Formula & System & Method & Remark & Molecular adsorption energy (negative if bound) [eV] \\
\hline
amorphous Al₂O₃ surface with an OH density of 7.2 nm⁻² & MoCl5 adsorbed on a full inhibitor layer of hexafluoroacetylacetone (enol) (bound by Hhfac + OH* → C5HO2F6* + H2O; 2.7 per nm²), 1.11 nm² supercell & HSE06-D3(BJ)//r²SCAN+rVV10 & not checked against measurements; one patch of a glass that a learned potential made; the slab has a lower form & -0.46 \\